We ran r2SCAN with HSE06 band edges on C on O's site in Sc6WO12 (space group R-3) (site 18f at 0.02 0.18 0.88) (remark: further charges may be stable) and found that its emission width at 300 K (hole capture at charge 0) is 0.71 eV.
We ran r2SCAN with HSE06 band edges on O vacancy in columbite-type MgV2O6 (space group Pbcn) (site 8d at 0.08 0.12 0.6) (remark: further charges may be stable) and found that its emission width at 300 K (hole capture at charge +1) is 0.60 eV.
We ran r2SCAN+rVV10 with HSE06 band edges on a germanium-for-phosphorus substitution (GeP) in BaP4Te2 (space group Pnma, no. 62) (site 4c at 0.38 0.25 0.12) and found that its emission width at 300 K (electron capture at charge 0) is 0.27 eV.
When an oxygen vacancy (VO) in high-temperature clinoenstatite (magnesium metasilicate) (site 8f at 0.12 0.25 0.16) is calculated with r2SCAN with HSE06 band edges (remark: further charges may be stable), the emission width at 300 K (electron capture at charge +1) is 0.84 eV.